monoclinic Cd<sub>3</sub>Sn<sub>3</sub>Bi<sub>2</sub>AsSb<sub>3</sub> [Cm, no. 8] by PET-OMAD-S (machine-learned potential) → VRH shear modulus G 11.09 GPa, Young's modulus (Voigt–Reuss–Hill average) 30.35 GPa, frequency of the highest optical mode at Γ in the computed cell 219.5 cm-1, excess enthalpy over a mechanical mixture of R3m CdSnAsSb and R3m CdSnBiSb -4.881 meV/atom, isotropic Poisson ratio (VRH) 0.368, longitudinal wave velocity of the polycrystalline aggregate 2.897 km s⁻¹
Mg6Ga3Si2Ge [C2], -1.6% biaxial strain in the (001) plane by HSE06 → mean density of states in a window of roughly ±0.4 eV centred on E<sub>F</sub> 0.166 states/eV per atom, strain energy 4.656 meV/atom, average in-plane stress (tensile positive) -2.443 GPa